Calculated properties

| Compound | System | Functional | Remark | ΔQ (+1/0) [amu^½ Å] | Maximum displacement of any atom between the q = +1 and q = 0 geometries [Å] |
|---|---|---|---|---|---|
| zinc-blende SiGe | rhodium substitutional on silicon (RhSi), ordered compound, not a random alloy, M_tot(q = +1) = 0 μB, M_tot(q = 0) = 1 μB | DD-r2SCAN | the same atoms are lower as another defect | 2.58 | 0.12 |